Calculated properties

BEEF-vdW gives MnIr2 (Cmmm, No. 65) a mean atomic volume of 14.0 Å3/atom.
MACE-MPA-0 (machine-learned potential) gives HfZr2GeO8 (P2/m, No. 10) a mean atomic volume of 12.3 Å3/atom.
MS-B86bl predicts that Ti3Ir2NiZnAl2 (Amm2, No. 38) has a mean atomic volume of 14.6 Å3/atom.
DFT (PBEsol) gives Mo2WB2 (P4/mbm, No. 127) a mean atomic volume of 11.3 Å3/atom.